Computed values

optB88-vdW on rev-vdW-DF2 geometries gives an ordered monolayer of the alkyne C6H10 (R-C≡CH → RCC* + ½ H2, R = butyl) on pristine W(110) (4.04 molecules per nm², 2 per cell) (remark: this kind of calculation missed its lab check; such changes were mostly too negative; noisy by about 0.05 eV) a WF shift vs. uncoated substrate of -1.00 eV.
rev-vdW-DF2 gives an ordered monolayer of C6H6O (R-OH → RO* + H*, R = phenyl, H* on a surface anion) on bare Cu2O(111) surface (4.84 molecules per nm², 3 per cell) (remark: this kind of calculation missed its lab check; such changes were mostly too negative; a non-stoichiometric surface may be more stable; not every molecule is bonded to the surface; protons moved, so the layer isn't quite the equation's product; includes a rearrangement of the surface) a work function shift ΔΦ on coating (vacuum-level step, excluding band bending) of -0.38 eV.
rev-vdW-DF2 predicts that an ordered monolayer of the alcohol C4H10O (R-OH → RO* + ½ H2, R = butyl) on pristine Co(0001) (5.44 molecules per nm², 2 per cell) (remark: this kind of calculation missed its lab check; such changes were mostly too negative) has a WF shift vs. uncoated substrate of -2.03 eV.
BEEF-vdW on rev-vdW-DF2 geometries gives an ordered monolayer of the sulfonic acid C4H10O3S (R-SO3H → RSO3* + H*, R = butyl, H* on a surface anion) on bare (-111) surface of the monoclinic polymorph of HfO2 (4.58 molecules per nm², 2 per cell) (remark: this kind of calculation missed its lab check; such changes were mostly too negative) a work function shift ΔΦ on coating (vacuum-level step, excluding band bending) of -0.98 eV.
rev-vdW-DF2 gives an ordered monolayer of the alkyne C8H6 (R-C≡CH → RCC* + ½ H2, R = phenyl) on pristine Cu(111) (5.21 molecules per nm², 2 per cell) (remark: this kind of calculation missed its lab check; such changes were mostly too negative) a WF shift vs. uncoated substrate of -1.84 eV.
BEEF-vdW on rev-vdW-DF2 geometries gives an ordered monolayer of the sulfonic acid C8H18O3S (R-SO3H → RSO3* + H*, R = octyl, H* on a surface anion) on bare α-Al2O3(0001) (2.56 molecules per nm², 1 per cell) (remark: this kind of calculation missed its lab check; such changes were mostly too negative) a work function shift ΔΦ on coating (vacuum-level step, excluding band bending) of -0.29 eV.
rev-vdW-DF2 gives an ordered monolayer of the thiol C4H10S (R-SH → RS* + ½ H2, R = butyl) on pristine Ag(111) (4.63 molecules per nm², 1 per cell) (remark: this kind of calculation missed its lab check; without the metal adatoms that real thiolates bind; such changes were mostly too negative) a WF shift vs. uncoated substrate of -0.56 eV.
optB88-vdW on rev-vdW-DF2 geometries predicts that an ordered monolayer of the alkyne C12H5F17 (R-C≡CH → RCC* + ½ H2, R = 1H,1H,2H,2H-perfluorodecyl) on pristine Mo(110) (3.58 molecules per nm², 1 per cell) (remark: this kind of calculation missed its lab check; such changes were mostly too negative; noisy by about 0.05 eV) has a WF shift vs. uncoated substrate of 0.70 eV.
r2SCAN+rVV10 on rev-vdW-DF2 geometries gives an ordered monolayer of the phosphonic acid C8H19O3P (R-PO(OH)2 → RPO3H* + H*, R = octyl, H* on a surface anion) on bare (001) surface of the monoclinic polymorph of WO3 (1.84 molecules per nm², 1 per cell) (remark: this kind of calculation missed its lab check; such changes were mostly too negative; protons moved, so the layer isn't quite the equation's product) a work function shift ΔΦ on coating (vacuum-level step, excluding band bending) of -1.27 eV.
r2SCAN+rVV10 on rev-vdW-DF2 geometries predicts that an ordered monolayer of the silanetriol C8H20O3Si (O-H* + R-Si(OH)3 → O-Si(OH)2R* + H2O, R = octyl) on α-quartz SiO2(0001) with a surface concentration of geminal silanols of 9.7 × 10¹⁴ cm⁻² (3.25 molecules per nm², 2 per cell) (remark: this kind of calculation missed its lab check; such changes were mostly too negative; the silanes aren't cross-linked) has a work function shift ΔΦ on coating (vacuum-level step, excluding band bending) of -0.38 eV.
BEEF-vdW on rev-vdW-DF2 geometries predicts that an ordered monolayer of the phosphonic acid C2H7O3P (R-PO(OH)2 → RPO3H* + ½ H2, R = ethyl) on bare TiN(100) surface (4.48 molecules per nm², 2 per cell) (remark: this kind of calculation missed its lab check; such changes were mostly too negative) has a WF shift vs. uncoated substrate of 0.53 eV.
optB88-vdW on rev-vdW-DF2 geometries predicts that an ordered monolayer of the thiol C8H18S (R-SH → RS* + ½ H2, R = octyl) on pristine Ta(110) (4.35 molecules per nm², 1 per cell) (remark: this kind of calculation missed its lab check; such changes were mostly too negative; noisy by about 0.05 eV) has a WF shift vs. uncoated substrate of -2.38 eV.
BEEF-vdW on rev-vdW-DF2 geometries gives an ordered monolayer of the carboxylic acid C13H26O2 (R-COOH → RCOO* + ½ H2, R = dodecyl) on pristine Ru(0001) (5.29 molecules per nm², 1 per cell) (remark: this kind of calculation missed its lab check; such changes were mostly too negative) a WF shift vs. uncoated substrate of -1.69 eV.
BEEF-vdW on rev-vdW-DF2 geometries predicts that an ordered monolayer of the carboxylic acid C11H5F17O2 (R-COOH → RCOO* + H*, R = 1H,1H,2H,2H-perfluorodecyl, H* on a surface anion) on clean TiO2 anatase (101) (2.07 molecules per nm², 2 per cell) (remark: this kind of calculation missed its lab check; such changes were mostly too negative) has a work function shift ΔΦ on coating (vacuum-level step, excluding band bending) of -0.41 eV.
rev-vdW-DF2 predicts that an ordered monolayer of the thiol C12H26S (R-SH → RS* + ½ H2, R = dodecyl) on pristine Au(111) (3.92 molecules per nm², 2 per cell) (remark: this kind of calculation missed its lab check; without the metal adatoms that real thiolates bind; such changes were mostly too negative; without the herringbone reconstruction) has a WF shift vs. uncoated substrate of -1.41 eV.
r2SCAN+rVV10 on rev-vdW-DF2 geometries gives an ordered monolayer of the aminosilane C10H17NSi (O-H* + R-SiMe2(NMe2) → O-SiMe2R* + HNMe2, R = phenyl) on β-Si3N4(0001) with 6.0 OH and 6.0 NH per nm² (2 molecules per nm², 1 per cell) (remark: this kind of calculation missed its lab check; such changes were mostly too negative) a work function shift ΔΦ on coating (vacuum-level step, excluding band bending) of -1.11 eV.
r2SCAN+rVV10 on rev-vdW-DF2 geometries predicts that an ordered monolayer of the aminosilane C22H49NSi (O-H* + R-SiMe2(NMe2) → O-SiMe2R* + HNMe2, R = octadecyl) on 4H-SiC(0001), with one OH on each top Si atom (2.44 molecules per nm², 1 per cell) (remark: this kind of calculation missed its lab check; on the hexagonally stacked one of this polytype's two terraces; such changes were mostly too negative) has a work function shift ΔΦ on coating (vacuum-level step, excluding band bending) of -0.16 eV.